| Compound | Space group | Functional | LTC in the direction of easiest heat flow at 300 K from the phonon Boltzmann equation at the r2SCAN level [W m-1 K-1] | Thermal-conductivity-weighted median phonon mean free path at 300 K from r2SCAN BTE calculations [nm] | κL (avg., isotopically pure, 300 K, r2SCAN-BTE) [W m-1 K-1] | τ_4ph⁻¹/τ_tot⁻¹ for heat-carrying modes (r2SCAN-BTE, T = 300 K) [%] | a-axis lattice thermal conductivity at 300 K (r2SCAN, phonon BTE) [W m-1 K-1] | κph(300 K) parallel to b from the Peierls–Boltzmann equation at the r²SCAN level [W m-1 K-1] |
|---|---|---|---|---|---|---|---|---|
| MgNaAs | #129 | r²SCAN | 2.81 | 8.2 | 2.42 | 20 | 2.81 | 2.81 |